First-principles data

## BiAlTeO6 in P312, temperature: 900, carriers: electrons, doping: 19
r²SCAN results
electron mobility μe at 900 K along the second-highest-mobility axis (AMSET): 2 cm² V⁻¹ s⁻¹
POP share of the total electron scattering rate at 900 K (pure crystal): 96 %
polar optical phonon scattering rate of electrons in the pure crystal at 900 K: 755.8 per ps
μn from AMSET at 900 K and 10¹⁹ electrons/cm³: 2 cm² V⁻¹ s⁻¹
electrical conductivity σ calculated with AMSET for 10¹⁹ cm⁻³ electron doping at 900 K: 4 S/cm
maximum n-type power factor along the best axis at 900 K (AMSET): 3.1 μW/(cm K²)

## SrLa2O4 in Fd-3m, temperature: 900, carriers: electrons, doping: 19
r²SCAN results
electron mobility μe at 900 K along the second-highest-mobility axis (AMSET): 3 cm² V⁻¹ s⁻¹
POP share of the total electron scattering rate at 900 K (pure crystal): 100 %
polar optical phonon scattering rate of electrons in the pure crystal at 900 K: 722.3 per ps
μn from AMSET at 900 K and 10¹⁹ electrons/cm³: 3 cm² V⁻¹ s⁻¹
electrical conductivity σ calculated with AMSET for 10¹⁹ cm⁻³ electron doping at 900 K: 5 S/cm
maximum n-type power factor along the best axis at 900 K (AMSET): 4.1 μW/(cm K²)

## TlYTe2 in R-3m, temperature: 900, carriers: electrons, doping: 19
r²SCAN results
electron mobility μe at 900 K along the second-highest-mobility axis (AMSET): 7 cm² V⁻¹ s⁻¹
POP share of the total electron scattering rate at 900 K (pure crystal): 97 %
polar optical phonon scattering rate of electrons in the pure crystal at 900 K: 456.6 per ps
μn from AMSET at 900 K and 10¹⁹ electrons/cm³: 5 cm² V⁻¹ s⁻¹
electrical conductivity σ calculated with AMSET for 10¹⁹ cm⁻³ electron doping at 900 K: 8 S/cm
maximum n-type power factor along the best axis at 900 K (AMSET): 23.2 μW/(cm K²)